Computed values

When In₂HSe₃I in Cm is calculated with r2SCAN+rVV10, the calculated direct band gap is 0.08 eV.
When HgSrC₄ in P6/mmm is calculated with r2SCAN+rVV10, the heat of formation is -0.22 eV/atom.